First-principles data

Bi2K3Sc in Ibam, orthorhombic; r²SCAN+rVV10; density 3.93 g/cm³; energy above competing phases -30 meV/atom; cohesive energy 2.67 eV/atom
Fe2P3Ti3V in Amm2, orthorhombic; DFT-r2SCAN; density 5.76 g/cm³; cohesive energy 5.29 eV/atom; states at Fermi level 0.454 per eV per atom
Bi2CsLiMg2 in P-3m1, trigonal; DFT-r2SCAN; density 5.14 g/cm³; energy above competing phases 31 meV/atom; cohesive energy 2.26 eV/atom
Ta3W5Ni2 in P4mm; DFT-PBE; density 16.74 g/cm³; energy above competing phases 16 meV/atom; cohesive energy 7.74 eV/atom; states at Fermi level 0.49 per eV per atom